| formula | symmetry | system | method | result |
|---|---|---|---|---|
| MgSc₄Ag₅ | #123 | hafnium dopant on a scandium site (site 2 of 2), 1 in 16 | r²SCAN | lattice parameter along the a axis 3.395 Å; lattice parameter c 17.01 Å; mean dopant–neighbour distance over the 8 closest atoms 2.906 Å; relative variation of the volume per atom 0.021 % |
| Ca3ZnO4 | Pmn21 | F substituting for O (site 3 of 3), 1 in 16 | r²SCAN | lattice parameter along the a axis 7.730 Å; b 6.724 Å; lattice parameter c 4.743 Å; mean dopant–neighbour distance over the 5 closest atoms 2.481 Å; relative variation of the volume per atom 2.036 % |
| Zr3AlC2 MAX phase | P63/mmc | Cd substituting for Zr (6-fold site), 1 in 18 | r²SCAN | lattice parameter along the a axis 3.345 Å; lattice parameter c 19.96 Å; mean dopant–neighbour distance over the 6 closest atoms 2.521 Å; relative variation of the volume per atom 0.723 % |
| LaPtAs | #194 | - | r²SCAN | lattice parameter along the a axis 4.376 Å; lattice parameter c 16.30 Å |
| HfNb₂C₃ | #164 | molybdenum dopant on a niobium site, 1 in 8 | r²SCAN | lattice parameter along the a axis 3.204 Å; lattice parameter c 7.803 Å; mean dopant–neighbour distance over the 6 closest atoms 2.252 Å; relative variation of the volume per atom -0.634 % |
| paramontroseite VO₂ | #62 | lead dopant on a vanadium site, 1 in 8 | PBEsol | lattice parameter along the a axis 10.22 Å; b 2.853 Å; lattice parameter c 4.968 Å; mean dopant–neighbour distance over the 6 closest atoms 2.444 Å; relative variation of the volume per atom 13.34 % |
| SrAl2Se4 | Cccm | Cd substituting for Al, 1 in 16 | r²SCAN | lattice parameter along the a axis 6.282 Å; b 11.00 Å; lattice parameter c 11.04 Å; mean dopant–neighbour distance over the 4 closest atoms 2.623 Å; relative variation of the volume per atom 0.510 % |
| Li3Tl2Br5 | C2/m | - | HSE06 | lattice parameter along the a axis 14.74 Å; b 4.247 Å; lattice parameter c 10.20 Å; mass density 4.833 g/cc; mean nearest-neighbour distance 2.713 Å; lattice parameter β (conventional cell) 116.9 ° |
| Ba₃W₂O₉ | #166 | calcium dopant on a barium site (site 1 of 2), 1 in 12 | HSE06 | lattice parameter along the a axis 5.700 Å; lattice parameter c 20.94 Å; mean dopant–neighbour distance over the 12 closest atoms 2.758 Å; relative variation of the volume per atom -1.044 % |
| ScGaAl₂N₄ | #65 | - | r²SCAN | lattice parameter along the a axis 5.957 Å; b 8.424 Å; lattice parameter c 3.002 Å |
| SiN2 | Pa-3 | Ti substituting for Si, 1 in 16 | HSE06 | lattice parameter along the a axis 4.450 Å; mean dopant–neighbour distance over the 6 closest atoms 1.999 Å; relative variation of the volume per atom 1.945 % |
| V₂Mo₃ | #166 | - | r²SCAN | lattice parameter along the a axis 4.346 Å; lattice parameter c 13.46 Å |